Simulation summary

## bare monoclinic-phase HfO2 (001) substrate, F atom (bonded to C; F-C 1.43 Å; one of 2 alike) of intact adsorbed hexafluorobutadiene, areal coverage of 0.95 per square nanometer
HSE06 ΔSCF on r²SCAN+rVV10 geometries results
remark: its lab check passed, but had no case like this; the surface is metastable, as it has a lower form; at best metastable, as a reacted form is lower; a bond of the surface opens
F 1s core ionization energy (relative to the vacuum level of the surface with no adsorbate, calibrated using one experimental peak): 691.37 eV